{"compound": "Ti5W", "space_group": "C2/m", "method": "DFT (LDA)", "volumetric mass density [g/cm³]": 7.47, "signed distance to the hull of all other phases (positive above) [meV atom⁻¹]": 62, "N(E_F) [per eV per atom]": 1.43}
{"compound": "NiUO4", "space_group": "I4_1md, #109", "method": "r²SCAN+U", "volumetric mass density [g/cm³]": 7.79}
{"compound": "Hf3TiN5", "space_group": "Cm, #8", "method": "DFT-r2SCAN", "volumetric mass density [g/cm³]": 9.91, "signed distance to the hull of all other phases (positive above) [meV atom⁻¹]": 46, "cohesive energy [eV per atom]": 7.15, "N(E_F) [per eV per atom]": 0.19}
{"compound": "InZrN", "space_group": "P3m1, #156", "method": "DFT-r2SCAN", "volumetric mass density [g/cm³]": 7.17, "signed distance to the hull of all other phases (positive above) [meV atom⁻¹]": 135, "cohesive energy [eV per atom]": 5.46, "N(E_F) [per eV per atom]": 0.31}
{"compound": "Sr2LaCoO5", "space_group": "Fmmm", "method": "r²SCAN+U", "volumetric mass density [g/cm³]": 5.70, "signed distance to the hull of all other phases (positive above) [meV atom⁻¹]": 42}
{"compound": "CoGaNbO6", "space_group": "C2, #5", "method": "r²SCAN+U", "volumetric mass density [g/cm³]": 4.80, "signed distance to the hull of all other phases (positive above) [meV atom⁻¹]": 227}
{"compound": "Ag2ZnSnS3", "space_group": "P1", "method": "r²SCAN+rVV10", "volumetric mass density [g/cm³]": 5.61, "signed distance to the hull of all other phases (positive above) [meV atom⁻¹]": 56, "cohesive energy [eV per atom]": 3.41}
{"compound": "TiCu3Si3", "space_group": "Cmcm, #63", "method": "DFT-r2SCAN", "volumetric mass density [g/cm³]": 5.93, "signed distance to the hull of all other phases (positive above) [meV atom⁻¹]": 118, "cohesive energy [eV per atom]": 4.50, "N(E_F) [per eV per atom]": 0.23}
{"compound": "Ag4MnO3S", "space_group": "P1, #1", "method": "r²SCAN+rVV10", "volumetric mass density [g/cm³]": 7.03, "signed distance to the hull of all other phases (positive above) [meV atom⁻¹]": 67, "cohesive energy [eV per atom]": 3.98, "N(E_F) [per eV per atom]": 0.12}
{"compound": "Ba2NiPdO5", "space_group": "P2_1/c, #14", "method": "r²SCAN+U", "volumetric mass density [g/cm³]": 6.23, "signed distance to the hull of all other phases (positive above) [meV atom⁻¹]": 45}
{"compound": "CuInAlTe4", "space_group": "P4/nmm", "method": "r²SCAN+rVV10", "volumetric mass density [g/cm³]": 6.30, "signed distance to the hull of all other phases (positive above) [meV atom⁻¹]": 164, "cohesive energy [eV per atom]": 3.15, "N(E_F) [per eV per atom]": 0.27}
{"compound": "WP2Se7", "space_group": "R-3m, #166", "method": "r²SCAN+rVV10", "volumetric mass density [g/cm³]": 5.91, "signed distance to the hull of all other phases (positive above) [meV atom⁻¹]": 289, "cohesive energy [eV per atom]": 3.37, "N(E_F) [per eV per atom]": 0.37}